Calculated properties

| Formula | Symmetry | System | Functional | Remark | Result |
|---|---|---|---|---|---|
| Cd3Mn2Te5 | No. 166 | +0.75% uniaxial strain along [11-20] | DFT (PBEsol) | not the ground state | electronic density of states near the Fermi level (within about 0.2 eV) 0.411 states/eV per atom; near-EF spin polarization 10.29 %; largest atomic spin magnetic moment 4.085 μ_B; energy relative to the unstrained structure 0.274 meV per atom; uniaxial stress (tension positive) 0.486 GPa |
| Ti2SiPb | No. 187 | on the lattice of Ti2SiGe | DFT-LDA | - | electronic density of states near the Fermi level (within about 0.2 eV) 0.599 states/eV per atom; average Fermi velocity 2.870 10⁵ m/s |
| TaNbV2N4 | No. 25 | - | DFT (PBE) | doubtful | electronic density of states near the Fermi level (within about 0.2 eV) 0.124 states/eV per atom |
| Li2MgSn | Fm-3m | - | DFT (PBEsol) | - | electronic density of states near the Fermi level (within about 0.2 eV) 0.224 states/eV per atom; average Fermi velocity 8.154 10⁵ m/s |
| HfN | No. 194 | - | DFT (r2SCAN) | - | electronic density of states near the Fermi level (within about 0.2 eV) 0.308 states/eV per atom |
| NbVMn | No. 74 | - | DFT (r2SCAN) | doubtful | electronic density of states near the Fermi level (within about 0.2 eV) 0.725 states/eV per atom; near-EF spin polarization 34.90 %; largest atomic spin magnetic moment 2.123 μ_B |
| B2 MgAg | - | +3% uniaxial strain along [110] | DFT (PBE) | - | electronic density of states near the Fermi level (within about 0.2 eV) 0.283 states/eV per atom; average Fermi velocity 12.54 10⁵ m/s; energy relative to the unstrained structure 3.956 meV per atom; uniaxial stress (tension positive) 2.462 GPa |
| CoNiSi2 | P4/mmm | on the lattice of CoPdSi2 | DFT (PBEsol) | - | electronic density of states near the Fermi level (within about 0.2 eV) 0.636 states/eV per atom; average Fermi velocity 3.825 10⁵ m/s; near-EF spin polarization -35.18 %; largest atomic spin magnetic moment 0.431 μ_B |
| PtNi3Ge2Si2 | No. 6 | +3.6% biaxial strain in the (100) plane, other dimensions held | DFT (PBEsol) | - | electronic density of states near the Fermi level (within about 0.2 eV) 0.359 states/eV per atom; energy relative to the unstrained structure 34.16 meV per atom; ⟨σ∥⟩ (tension positive) 10.34 GPa |
| Hf2ZrCN2 | No. 44 | -1% biaxial strain in the (001) plane | DFT (PBEsol) | - | electronic density of states near the Fermi level (within about 0.2 eV) 0.252 states/eV per atom |
| ZnGeS2 | No. 99 | on the lattice of ZnSnS2 | DFT-LDA | doubtful | electronic density of states near the Fermi level (within about 0.2 eV) 0.195 states/eV per atom |
| Ni3Ge2 | No. 187 | - | DFT (PBE) | - | electronic density of states near the Fermi level (within about 0.2 eV) 0.470 states/eV per atom |